Si–N bond-breaking reaction of Si(NH2)2(OH)-N(SiH3)2 (a cluster representing silicon nitride) with F⁻ and NH4⁺ in water, 3 further explicit waters, etchant at 1 mol/L, its parts already together, associative path / ωB97M-V/SMD//B3LYP-D4 (remark: this method missed its lab check) / ΔE(IM3, adduct) relative to separated reactants: -112.7 kJ mol⁻¹ / E(TS4) − E(separated reactants), 2 H transfers: -23.3 kJ mol⁻¹ / E(adduct INT4) − E(separated reactants): -41.5 kJ mol⁻¹ / ΔE_elec of TS5 (Si-N bond rupture) relative to infinitely separated reactants: -36.7 kJ mol⁻¹ / electronic energy of the product complex relative to the isolated reactants: -104.4 kJ mol⁻¹
wet-etch step in which H3PO4 in water breaks the Si-N bond of the SiCN cluster model SiF3-NHSi(CH3)3, 3 further explicit waters, etchant at 1 mol/L, associative path / ωB97M-V/SMD//B3LYP-D4 (remark: this method missed its lab check) / ΔE(IM3, adduct) relative to separated reactants: -123.2 kJ mol⁻¹ / electronic energy of TS4 (H transfer) relative to the separated reactants: -108.8 kJ mol⁻¹ / E(adduct INT4) − E(separated reactants): -107.8 kJ mol⁻¹ / electronic energy of the product complex relative to the isolated reactants: -136.5 kJ mol⁻¹
the aqueous cleavage of the Ti-O bond of Ti(OH)F2-OTi(OH)3 (a cluster model of TiO2) by H2O2 (keeping its O-O bond), 3 further explicit waters, etchant at 1 mol/L, a path on which the metal first binds the new group / ωB97M-V/SMD//B3LYP-D4 (remark: this method missed its lab check; includes the metal's uptake of water; the metal may hold too few waters; forms with a further bridge, which can be much lower, were left out) / electronic energy of INT3 with respect to the isolated reactants, target bond still intact and a new group other than water coordinated to the metal: -135.7 kJ mol⁻¹ / E_el(TS4, Ti–O cleavage) − E_el(separated reactants): -94.7 kJ mol⁻¹ / electronic energy of the product complex relative to the isolated reactants: -114.9 kJ mol⁻¹
Si-N bond breaking by acid hydrolysis (H3O⁺ in water, Si3N4 cluster model Si(NH2)2(OH)-NHSiH3), 4 further explicit waters, etchant at 1 mol/L, associative path / ωB97M-V/SMD//B3LYP-D4 (remark: this method missed its lab check) / ΔE(IM3, adduct) relative to separated reactants: -154.3 kJ mol⁻¹ / electronic energy of the fourth transition state relative to the separated reactants (Si-O forms): -98.4 kJ/mol / E(adduct INT4) − E(separated reactants): -118.7 kJ mol⁻¹ / electronic energy of the fifth transition state relative to the separated reactants (3 H transfers): -85.0 kJ/mol / electronic energy of the fifth intermediate (adduct) relative to the separated reactants: -164.9 kJ mol⁻¹ / ΔE_el of the sixth saddle point vs. separated reactants, Si-N breaks: -123.3 kJ mol⁻¹
Ge(OH)3–OGe(OH)3 + H2O (aqueous Ge–O cleavage, GeO2 cluster model), 4 further explicit waters, in pure water, associative path / ωB97M-V/SMD//B3LYP-D4 (remark: this method missed its lab check) / ΔE(IM3, adduct) relative to separated reactants: -46.0 kJ mol⁻¹ / E_el(TS4, Ge–O cleavage) − E_el(separated reactants): -41.8 kJ mol⁻¹ / electronic energy of the product complex relative to the isolated reactants: -70.0 kJ mol⁻¹
the aqueous cleavage of the Si-N bond of SiF-NH at a corner of the cage Si4(NH)6, whose other corners bear H (a cluster model of silicon nitride) by F⁻, 3 further explicit waters, etchant at 1 mol/L, associative path / ωB97M-V/SMD//B3LYP-D4 (remark: this method missed its lab check) / ΔE(IM3, adduct) relative to separated reactants: -35.1 kJ mol⁻¹
Si-N bond scission by aqueous H3PO4 in SiF3-NHSiH3 (a model cluster for Si3N4), 6 further explicit waters, etchant at 1 mol/L, associative path / ωB97M-V/SMD//B3LYP-D4 (remark: this method missed its lab check) / ΔE(IM3, adduct) relative to separated reactants: -116.9 kJ mol⁻¹ / electronic energy of TS4 (H transfer) relative to the separated reactants: -106.4 kJ mol⁻¹ / E(adduct INT4) − E(separated reactants): -119.5 kJ mol⁻¹ / ΔE_elec of TS5 (Si-N bond rupture) relative to infinitely separated reactants: -62.0 kJ mol⁻¹ / electronic energy of the product complex relative to the isolated reactants: -116.9 kJ mol⁻¹